DFT results

We ran HSE on a chlorine-for-tellurium substitution in Hg3Se2Te (Cc) (1 in 6) (remark: doubtful: it includes the strain energy of another functional's geometry) and found that its substitution energy is -0.12 eV.
When Co4Ge4Nb3 (Immm) is calculated with GGA-PBEsol, the formation energy is -0.42 eV/atom.
We ran DFT-LDA on the (101) Al3Cu2Ru surface (P4/mmm) (14.2 Å film) (remark: doubtful: it includes the strain energy of another functional's geometry) and found that its surface energy is 2.15 J/m2.
When a gold-for-rhodium substitution (site 1 of 3) in ordered LaRh2Ge1.5Si0.5 (P-4m2) (1 in 16) is calculated with r²SCAN+D3(BJ)-ATM, the substitution energy is 1.14 eV.
We ran r²SCAN+rVV10 on a cobalt-for-tantalum substitution in monoclinic InO4Ta (1 in 4) (remark: doubtful: it includes the strain energy of another functional's geometry) and found that its substitution energy is 9.56 eV.
We ran r²SCAN+rVV10 on a ruthenium-for-nickel substitution in Ni3Si (Pm-3m) (1 in 24) and found that its density of states within about 0.4 eV of the Fermi level is 0.681 states/eV per atom.
When O4Sc4Se4Ti (C2/m) is calculated with HSE12s, the theoretical smallest direct gap is 0.906 eV.
We ran r²SCAN on neutral antisite gallium on the zirconium sublattice (11-fold site) in Ga2SbZr5 (Fmmm) (32-atom cell) and found that its mean outward shift of the defect site's first shell of neighbours is -0.015 Å and its largest shift of a host atom is 0.226 Å.
We ran r²SCAN on the (11-20) surface of CoNiCu4 (R-3m) (3.8 Å film) and found that its net magnetic moment is 0.44 μB/atom.
When GaGe2Bi (I-42d) is calculated with GGA-PBEsol, the formation energy is 0.12 eV/atom.
We ran DFT-LDA on the (11-20) AsBi2S surface (R-3m) (8.0 Å film) and found that its density of states within about 0.2 eV of the Fermi level is 0.406 states/eV per atom.
When the (110) surface of Ti3MoRu2 (P4/mmm) (8.7 Å film) is calculated with r²SCAN, the work function is 4.47 eV.
When FrCdP (P4/nmm) is calculated with BEEF-vdW, the formation energy is -0.29 eV/atom.
We ran HSE06+D3 on an atomically thin sheet of ReSTe (P-1) (2 layers) and found that its mean distance to the nearest neighbour is 2.431 Å, its height between the outermost atoms is 9.989 Å and its mean spacing of the layers is 6.533 Å.
We ran GGA-PBEsol on neutral antisite strontium on the indium sublattice in AlIn2MgSr (I-4m2) (25-atom cell) and found that its density of states within about 0.4 eV of the Fermi level is 0.377 states/eV per atom.
We ran GGA-PBEsol on the (001) GeS2Sc3 surface (Immm) (22.3 Å film) and found that its density of states within about 0.2 eV of the Fermi level is 0.348 states/eV per atom.